{"formula": "amorphous In-Ga-Zn oxide (In:Ga:Zn = 3:2:1)", "case": "Zn atom (bonded to 5 O; to 4 O without the defect; 2.65 Å from the defect) at an O vacancy holding two H (charge 0; as two H on metals; the missing O was bonded to 2 In, 1 Ga and 1 Zn; nearest metals Zn at 1.7 Å, Ga at 2.0 Å, In at 2.8 Å, In at 2.8 Å and In at 3.2 Å)", "xc": "HSE06 on r²SCAN geometries", "remark": "such values missed their lab check; a learned potential made the glass; includes a lasting rearrangement of the glass", "⁶⁷Zn NQCC (C_Q) [MHz]": 36.8}
{"formula": "amorphous In-Ga-O with In:Ga = 1:1", "case": "Ga atom (bonded to 4 O; to 5 O without the defect; 2.94 Å from the defect) at an O vacancy (charge +2; the missing O was bonded to 1 In and 2 Ga; nearest metals Ga at 1.7 Å, Ga at 1.8 Å, In at 2.1 Å, Ga at 2.9 Å and Ga at 3.2 Å)", "xc": "HSE06 on r²SCAN geometries", "remark": "such values missed their lab check; a learned potential made the glass; includes a lasting rearrangement of the glass", "nuclear quadrupole coupling constant C_Q of ⁷¹Ga [MHz]": 15.7}
{"formula": "amorphous Ga-Zn-O with Ga:Zn = 1:5", "case": "O atom (bonded to 4 Zn; 3.04 Å from the defect) at an O vacancy holding one H (charge -1; as H on metal; the missing O was bonded to 4 Zn; nearest metals Zn at 1.6 Å, Zn at 1.7 Å, Zn at 1.7 Å, Zn at 2.2 Å and Zn at 3.5 Å)", "xc": "LAK on r²SCAN geometries", "remark": "such values missed their lab check; a learned potential made the glass; metals trap two of the electrons, and in HSE06 such forms are almost never as stable as charge +1", "C_Q(¹⁷O) [MHz]": -1.83}
{"formula": "non-crystalline HfO2 bearing 6.7 OH nm⁻², then with Cl in place of OH at 3.3 nm⁻²", "case": "recoil ejection of HfCl from the surface, kick along the outward normal to the group HfCl as a whole with ligands that it shared with its neighbours, which has 5 Hf-O, 1 Hf-Cl and 1 Cl-Hf bonds to the surface and whose Hf lies 3.39 Å below the highest atom, 1.19 nm² cell at 0 K, one trajectory after a recoil of 14.33 eV, the departing fragment being the kicked atoms with any ligands that hung on them, less any that have broken away", "xc": "r²SCAN molecular dynamics", "remark": "may be off, as the trajectory didn't conserve energy well; a learned potential made the glass", "magnetization inside the outgoing fragment's atomic spheres at 14.8 fs [μ_B]": 0.00, "magnetization inside the outgoing fragment's atomic spheres at 31.3 fs [μ_B]": 0.00, "magnetization inside the outgoing fragment's atomic spheres at 52.3 fs [μ_B]": 0.00, "magnetization inside the outgoing fragment's atomic spheres at 77.8 fs [μ_B]": 0.00, "magnetization inside the outgoing fragment's atomic spheres at 107.8 fs [μ_B]": 0.00, "magnetization inside the outgoing fragment's atomic spheres at 140.8 fs [μ_B]": 0.00}